With transition-state theory on rev-vdW-DF2//r²SCAN+rVV10 (no better than guessing on published processes), we obtain for the initial uptake of MoCl5 after the inhibitor N,N-dimethylaniline (100 Pa; a full layer wherever it stays) on pristine Mo(110) compared with an amorphous Si3N4 surface carrying 4.3 NH2 and 4.3 NH groups per nm² (precursor at 10 Pa) (remark: this method missed its lab check on sticking probabilities; first steps on ideal surfaces, not a film's selectivity; one patch of a glass that a learned potential made; the slab has a lower form; this approach missed its lab check on selectivity; uptake on Mo(110) may be too high; uptake on Si3N4 may be too high) a log10 of the Mo(110)/Si3N4 uptake rate ratio at 250 °C of 0.0.